DFT results

- HfSiO4 (space group F-43m): PBEsol (remark: doubtful) lowest ω_opt(Γ) (< 0 if imaginary) 54.31 cm^-1
- Zr2CoNiSi4 (space group Pm): PBEsol density of states within about 0.2 eV of the Fermi energy 0.348 states/eV per atom
- SnPbTe2 (space group P4/mmm, No. 123): vdW-DF-cx formation energy from the elements -0.37 eV/atom
- Fe2PtPd5 (space group P4/mmm): PBEsol formation energy from the elements -0.10 eV/atom
- Zn2Hg3CdTe6 (space group P3m1, No. 156): Stillinger-Weber (force field) atomic volume 31.8 A^3/atom
- Mo2WZr3N6 (space group P3m1, No. 156), at 10 GPa: r²SCAN atomic volume 10.8 A^3/atom
- matlockite (PbFCl), +3% biaxial strain in the (001) plane: GLLB-SC hole conductivity effective mass (directional harmonic mean) 1.783 mₑ
- copper: PBE C44 78.28 GPa, Hill-averaged Poisson ratio 0.338, aggregate compressional wave velocity V_P 4.846 km/s, v_t (polycrystal) 2.395 km/s, elastic Debye temperature θ_D 349.9 K [expt.: C44 75.4 GPa (single crystal, 298 K, adiabatic), Poisson's ratio 0.343 (rolled), longitudinal speed of sound 4700 m/s (mean value), transverse speed of sound 2325 m/s (298 K, annealed), Debye temperature 315 K (fcc, 298 K)]